Q: What does vdW-DF3-opt1 give for the (100) surface plane of Sc2Se in #62 (t_film = 3.6 Å)?
A: The DOS within ~0.2 eV of EF is 1.744 states/eV per atom.

Task: estimate the DFT (r2SCAN) result for Al3CuRu2 in #51.
Answer: DOS within ~0.4 eV of EF 0.508 states/eV per atom

Task: estimate the PBEsol+DMFT result for orthorhombic LaTiO3 in Pnma.
Answer: largest long-lived d-shell local moment in the paramagnetic state 0.439 Bohr magnetons and largest instantaneous d-electron local moment 1.349 Bohr magnetons

Q: What does OFR2 give for a Ti atom occupying an As lattice site in NaFr2AsBr6 in #225 (1 of 4 replaced)?
A: The net spin magnetic moment per cell is 1 Bohr magnetons and the maximum local spin moment is 0.895 Bohr magnetons.

Q: What does DFT (r2SCAN) give for Li2FrP in #59?
A: The ΔEf is -0.6 eV/atom.

Task: estimate the hybrid DFT (HSE06) result for the (11-20) surface of NiCu5 in P-3m1 (6.3 Å film).
Answer: total magnetic moment per atom 0.1 Bohr magnetons per atom

Q: What does DFT (r2SCAN) give for the (001) surface of Ru3Rh2CoAl6 in Immm (18.8 Å film)?
A: The DOS within ~0.2 eV of EF is 0.334 states/eV per atom.

Q: What does DFT (r2SCAN) give for CrNbTe5 in #11?
A: The lowest zone-center optical phonon frequency (negative if imaginary) is 32.94 cm^-1.

Q: What does hybrid DFT (HSE06) give for the (001) surface plane of IrV11 in #71 (t_film = 18.7 Å) (remark: doubtful: it includes the strain energy of another functional's geometry)?
A: The surface energy is 3.0 J m-2.

Q: What does DFT (PBEsol) give for the (10-11) surface plane of In4CuPd2 in #166 (t_film = 10.9 Å)?
A: The surface energy is 0.8 J m-2.

Q: What does hybrid DFT (HSE06) give for the (110) surface plane of Zr3Sr2O8 in #12 (t_film = 11.2 Å)?
A: The calculated Eg is 5.2 eV.

Q: What does DFT (PBEsol) give for the (010) surface plane of RuTiSi in #62 (t_film = 3.9 Å)?
A: The surface energy is 2.3 J m-2.

Q: What does DFT (r2SCAN) give for Ni4Pd3Pt in #12?
A: The length of lattice vector a is 5.408 Å, the b is 5.402 Å and the c lattice constant is 7.611 Å.

Q: What does DFT (LDA) give for a neutral Ge antisite on the Sn site (next to 2 Ge and 2 Si) in SnGe4Si in #8 (calculated in a cell of 36 atoms)?
A: The calculated occupied-unoccupied gap is 0.170 eV.

Task: estimate the DFT (PBEsol) result for B substituting for N in Cr3PtN in Pm-3m (1 in 8) (remark: doubtful).
Answer: change in average atomic volume 0.781 %

Task: estimate the HISS result for the (10-10) surface plane of Al2Sc in #194 (t_film = 9.2 Å) (remark: doubtful: it includes the strain energy of another functional's geometry).
Answer: surface energy 1.4 J m-2

Task: estimate the DFT (r2SCAN) result for Y2BiSbO8 in Cmmm.
Answer: effective mass of electrons 0.33 m₀

Task: estimate the PBEsol+DMFT result for Al3CoRu2 in #139.
Answer: largest long-lived d-shell local moment in the paramagnetic state 0.158 Bohr magnetons and largest instantaneous d-electron local moment 1.383 Bohr magnetons

Task: estimate the hybrid DFT (HSE06) result for the (100) surface of Sr4Sb2O in I4mm (9.9 Å film).
Answer: valence band maximum below the vacuum level 3.0 eV

Task: estimate the vdW-DF result for a Zn atom occupying an In lattice site (next to 2 In and 10 Sr) in In3Sr7O2 in #10 (1 of 6 replaced).
Answer: DOS within ~0.4 eV of EF 0.494 states/eV per atom

Q: What does DFT (PBEsol) give for a Ga atom occupying an Al lattice site (next to 1 Ag, 6 Al and 5 Cu) in Al5Cu2Ag3 in #8 (1 of 15 replaced)?
A: The DOS within ~0.4 eV of EF is 0.264 states/eV per atom.

Q: What does DFT (PBEsol) give for GaZnAu4Sc2 in #166?
A: The DOS within ~0.2 eV of EF is 0.462 states/eV per atom.

Q: What does DFT (PBEsol) give for the (010) surface of Cs2LiSb in Cmcm (21.8 Å film)?
A: The surface energy is 0.4 J m-2.

Q: What does mBEEF give for Cd substituting for Ga in Y2GaSnGe in P21/m (1 in 6)?
A: The DOS within ~0.4 eV of EF is 0.528 states/eV per atom.

Q: What does DFT (r2SCAN) give for the (110) surface plane of Ni2CoB in #63 (t_film = 7.8 Å)?
A: The total magnetic moment per atom is 0.5 Bohr magnetons per atom.

Task: estimate the DFT (PBEsol) result for a N atom occupying an O lattice site (site 1 of 2) in Nb2SrKO6 in #65 (1 of 18 replaced).
Answer: DOS within ~0.4 eV of EF 0.154 states/eV per atom

Task: estimate the BEEF-vdW result for a neutral Mg-site vacancy in ZrMgNa2Se4 in #10 (32 atoms per supercell, pure elements as reference) (remark: doubtful: it includes the strain energy of another functional's geometry).
Answer: E_form 4.3 eV

Q: What does DFT (PBEsol) give for the (100) surface plane of NaBGeO4 in #82 (t_film = 12.1 Å)?
A: The surface energy is 1.4 J m-2.

Task: estimate the rev-vdW-DF2 result for Sn2SeSC2N2F2 in #31.
Answer: ΔEf -0.6 eV/atom

Task: estimate the DD-RSH-CAM result for a Fe atom occupying a Zr lattice site in ZrGeO4 in #15 (1 of 4 replaced).
Answer: calculated occupied-unoccupied gap 0.601 eV, net spin magnetic moment per cell 4 Bohr magnetons and maximum local spin moment 4.432 Bohr magnetons

Task: estimate the DFT (r2SCAN) result for Mo substituting for Ge in Mg2GeO4 in I41/amd (1 in 4).
Answer: net spin magnetic moment per cell 2.002 Bohr magnetons and maximum local spin moment 1.605 Bohr magnetons

Task: estimate the hybrid DFT (HSE06) result for the (100) surface plane of AlIn2Sb3 in #59 (t_film = 12.5 Å).
Answer: vacuum work function 4.2 eV